First-principles data

| Formula | Symmetry | System | Functional | Remark | Specific surface energy [J/m²] |
|---|---|---|---|---|---|
| La4YSn3 intermetallic | I4/mcm, no. 140 | (101) surface, 5.6-Å-thick slab | MACE-MPA-0 (machine-learned potential) | - | 0.73 |
| TiV2NiSi2 | R-3m | (11-20) surface, 3.7 Å film | PBEsol | - | 1.65 |
| yttrium ruthenium oxide (YRuO4) | P2_1/c, no. 14 | (001) surface, 3.6-Å-thick slab | optB88-vdW | doubtful: it includes the strain energy of another functional's geometry | 1.29 |
| Y2TeSe | P63/mmc | (11-20) surface, 4.1 Å film | r2SCAN | doubtful: it includes the strain energy of another functional's geometry | 0.75 |